Computed values

Task: estimate the r²SCAN+rVV10 result for K3AgAu2Bi2 (space group Pm).
Answer: shear modulus 8 GPa and Young's modulus 20 GPa

Q: What does r2SCAN give for LiBeRuO4 (space group Pnma)?
A: The density is 4.76 g/cm³ and the cohesive energy is 5.14 eV/atom.

Q: What does r²SCANh give for Na2HgO2 (space group I4/mmm)?
A: The energy of formation is -1.19 eV/atom.

Q: What does r2SCAN give for CrWN2 (space group Cmcm)?
A: The energy of formation is -0.62 eV/atom.

Q: What does r2SCAN give for CsFe2(PO4)2 (space group I-4)?
A: The energy of formation is -2.14 eV/atom.

Q: What does r2SCAN give for Ga2Si2O7 (space group C2/m) (treated as non-magnetic)?
A: The energy of formation is -2.54 eV/atom.

Q: What does r2SCAN give for BaCd2(AsO4)2 (space group R-3)?
A: The density is 5.82 g/cm³, the energy above competing phases is 6 meV/atom and the cohesive energy is 4.30 eV/atom.

Task: estimate the r²SCAN+rVV10 result for RbAuTe (space group P63/mmc).
Answer: density 6.92 g/cm³, energy above competing phases -49 meV/atom, cohesive energy 3.12 eV/atom and states at Fermi level 0.02 per eV per atom

Q: What does r2SCAN give for LiScS2 (space group C2)?
A: The shear modulus is 46 GPa and the Young's modulus is 112 GPa.

Q: What does r2SCAN give for Gd3Si2O6Cl5 (space group C2/m) (remark: the magnetic order is undecided)?
A: The largest atomic moment is 6.89 μB, the magnetisation is 0.00 T and the lead of parallel spins over the best other order is -1 meV per magnetic atom.

Q: What does r²SCAN+U give for KCr2F6 (space group I-4m2)?
A: The density is 3.33 g/cm³.

Q: What does r²SCANh give for Li3CuS4 (space group I-42m)?
A: The calculated band gap is 2.34 eV.